reaction Ir(CH$_2$CHCH$_2$)$_3$* + O* → Ir(CH$_2$CHCH$_2$)$_2$(CH$_2$CHCH)* + OH* on Ir(211) precovered with 7.7 O per nm², in-plane cell area 1.82 nm²
functional: rev-vdW-DF2
remark: a lower path, on which other bonds change too, may exist
carbon-hydrogen distance in the activated complex (bond being broken): 1.35 Å
H-O bond length in the transition state (forming bond): 1.29 Å
imaginary frequency of the transition state (magnitude, rigid slab): 1503 cm^-1
net Bader charge of the adsorbate at the transition state: -0.39 e
zero-point energy correction to the forward activation energy: -0.17 eV

the reaction Ru(C2H5)Cp(CO)2* → Ru(C2H4)Cp(CO)2* + H* on Ru(10-15) precovered with 1.8 (Cp) per nm², 1.69 nm² cell
functional: rev-vdW-DF2
remark: the barrier may be far too high, as the path may not begin at the reactant's lowest pose
carbon-hydrogen distance in the activated complex (bond being broken): 1.40 Å
imaginary frequency of the transition state (magnitude, rigid slab): 690 cm^-1
net Bader charge of the adsorbate at the transition state: -0.90 e
zero-point energy correction to the forward activation energy: -0.16 eV

CH$_3$C(CH$_2$)CH$_3$* → CH$_3$C(CH)CH$_3$* + H* on Al/Ru-terminated RuAl(110)
functional: rev-vdW-DF2
carbon-hydrogen distance in the activated complex (bond being broken): 1.60 Å
imaginary frequency of the transition state (magnitude, rigid slab): 782 cm^-1
net Bader charge of the adsorbate at the transition state: -0.62 e
zero-point energy correction to the forward activation energy: -0.13 eV

surface reaction (CH3)2NNH2(ads) → CH3N(CH2)NH2(ads) + H(ads) on Rh(111) precovered with 1.9 ethylcyclopentadienyl groups per nm², surface cell area 1.57 nm²
functional: rev-vdW-DF2
carbon-hydrogen distance in the activated complex (bond being broken): 1.54 Å
imaginary frequency of the transition state (magnitude, rigid slab): 956 cm^-1
net Bader charge of the adsorbate at the transition state: 0.14 e
zero-point energy correction to the forward activation energy: -0.16 eV

(CH3)2NNH2* dissociation to CH3N(CH2)NH2* + H* on N(CH3)2/Mo(110) with 4.5 N(CH3)2 species/nm², surface cell area 1.12 nm²
functional: rev-vdW-DF2
remark: the barrier may be too high, as the path starts above the reactants' lowest state; the layer rearranges into a higher form than its reference, and a lower one may exist
carbon-hydrogen distance in the activated complex (bond being broken): 1.42 Å
imaginary frequency of the transition state (magnitude, rigid slab): 1036 cm^-1
net Bader charge of the adsorbate at the transition state: -0.34 e
zero-point energy correction to the forward activation energy: -0.16 eV

reaction CH3* → CH2* + H* on Ru/Si-terminated CsCl-type RuSi(110) precovered with 8.2 CH3 per nm², in-plane cell area 0.97 nm²
functional: rev-vdW-DF2
remark: the surface itself rearranges; the layer rearranges into a higher form than its reference, and a lower one may exist
carbon-hydrogen distance in the activated complex (bond being broken): 1.59 Å
imaginary frequency of the transition state (magnitude, rigid slab): 638 cm^-1
net Bader charge of the adsorbate at the transition state: -0.85 e
zero-point energy correction to the forward activation energy: -0.14 eV